MACE-MPA-0 (machine-learned potential) predicts that the neutral V_Al defect in aluminum antimonide in P3m1 (under -0.75% of biaxial strain in the (0001) plane, 36-atom cell, Al-rich) has a defect formation energy of 1.55 eV.
r2SCAN meta-GGA predicts that the neutral B_i defect in vanadium molybdenum nitride VMo3N4 in P-3m1 (32-atom cell, from the pure elements) has a defect formation energy of 4.36 eV.